At the r2SCAN level, zirconium diffusion along the (10-12)[1-210] symmetric tilt grain boundary in hexagonal close-packed ruthenium (remark: this method missed its lab check) shows a segregation energy relative to the most stable site in bulk Ru (negative = favourable) of -1.01 eV.